First-principles data

Compound	Case	Theory	Remark	Ti 2p3/2 binding energy relative to the Fermi level, calibrated to one measured line [eV]	Ti 2p XPS chemical shift from the mean line of the electrode interior in the defect-free stack [eV]	ΔE<sub>init</sub>(Ti 2p) relative to the mean binding energy inside the electrode of the defect-free cell [eV]	Ti 2p CLS, final-state part (ref. electrode interior mean, no defect) [eV]
amorphous HfO2 between TiN(001) electrodes	Ti atom (bonded to 1 O at 1.89 Å and 6 N at 2.07 to 2.33 Å; bonded to the added O; 2.1 Å into the electrode from the electrode's outer plane) at interstitial O (3.2 Å into the electrode from the electrode's outer plane) in a stack	PBEsol ΔSCF on r²SCAN geometries	atoms' shifts narrowly missed their lab check; one small model of the interface; the stack has a lower, rebuilt form	455.74	0.13	0.10	0.03